DFT results

HSE06 ΔSCF on r2SCAN+rVV10 geometries run on hydroxylated m-HfO2(-111) surface with terminal OH, bridging OH and H2O coverages of 2.3, 2.3 and 2.3 nm⁻², surface Hf atom (bonded to 6 O, and to F of the adsorbate; 1.9 Å below the adsorbate-free surface's top heavy atom; one of 2 alike) beside reacted NF3 (split into FNO (with O from the slab, with no bond to the surface) and 2 × F (on Hf)), 0.76 nm⁻² coverage (remark: its lab check passed, but had no case like this; its calibration, in a metal, may not carry over; other products may be lower; less sure for a transition metal in a compound) finished: Hf 4f7/2 BE (vs. E_vac of the adsorbate-free surface, one-point calibration to experiment) = 20.98 eV